Calculated properties

compound; system; functional; result
intermediate in the aqueous cleavage of the Zr-N bond of ZrF3-NHZr(OH)3 (a cluster model of the oxidised surface of a nitride of Zr) by HF; "3 further explicit waters, etchant at 1 mol/L, a path on which the metal first binds the new group; at this point: with the bond whole and a new group other than water on the metal"; ωB97M-V/SMD//B3LYP-D4; "Wiberg index of the scissile Zr–N bond to the leaving group 0.44; IAO-derived charge of the zirconium center 1.89 e; partial charge on the leaving nitrogen from intrinsic atomic orbital analysis -0.99 e; Wiberg bond index of the newly formed Zr–O bond 0.35"
first transition state in the aqueous cleavage of the Zr-N bond of Zr(OH)3-NH2 (a cluster model of the oxidised surface of a nitride of Zr) by H3PO4; "3 further explicit waters, etchant at 1 mol/L, a path on which the metal first binds the new group; at this point: Zr-O forms"; ωB97M-V/SMD//B3LYP-D4; "Wiberg index of the scissile Zr–N bond to the leaving group 0.35; IAO-derived charge of the zirconium center 1.77 e; partial charge on the leaving nitrogen from intrinsic atomic orbital analysis -0.79 e; WBI(Zr–O, forming) 0.10"
the second transition state in the aqueous cleavage of the Zr-N bond of ZrF3-NHZr(OH)3 (a cluster model of the oxidised surface of a nitride of Zr) by H2O2 (keeping its O-O bond); "3 further explicit waters, etchant at 1 mol/L, a path on which the metal first binds the new group; at this point: H transfer"; ωB97M-V/SMD//B3LYP-D4; "Wiberg index of the scissile Zr–N bond to the leaving group 0.41; IAO-derived charge of the zirconium center 1.84 e; partial charge on the leaving nitrogen from intrinsic atomic orbital analysis -0.97 e"
intermediate in the aqueous cleavage of the Zr-N bond of Zr(OH)3-NHZr(OH)3 (a cluster model of the oxidised surface of a nitride of Zr) by HF with H3O⁺; "3 further explicit waters, etchant at 1 mol/L, its parts already together, a path on which the metal first binds the new group; at this point: with the bond whole and a new group other than water on the metal"; ωB97M-V/SMD//B3LYP-D4; "Wiberg index of the scissile Zr–N bond to the leaving group 0.41; IAO-derived charge of the zirconium center 1.78 e; partial charge on the leaving nitrogen from intrinsic atomic orbital analysis -0.97 e; Wiberg bond index of the newly formed Zr–F bond 0.68"
transition state in the aqueous cleavage of the Zr-N bond of ZrF3-NHZr(OH)3 (a cluster model of the oxidised surface of a nitride of Zr) by OH⁻; "3 further explicit waters, etchant at 1 mol/L, hydrolysis; at this point: Zr-N breaks"; ωB97M-V/SMD//B3LYP-D4; "Wiberg index of the scissile Zr–N bond to the leaving group 0.04; IAO-derived charge of the zirconium center 1.84 e; partial charge on the leaving nitrogen from intrinsic atomic orbital analysis -1.00 e"
first intermediate in the aqueous cleavage of the Zr-N bond of Zr(OH)3-NH2 (a cluster model of the oxidised surface of a nitride of Zr) by HF2⁻; "3 further explicit waters, etchant at 1 mol/L, a path on which the metal first binds the new group; at this point: with the bond whole and a new group other than water on the metal"; ωB97M-V/SMD//B3LYP-D4; "Wiberg index of the scissile Zr–N bond to the leaving group 0.30; IAO-derived charge of the zirconium center 1.71 e; partial charge on the leaving nitrogen from intrinsic atomic orbital analysis -0.81 e; Wiberg bond index of the newly formed Zr–F bond 0.54"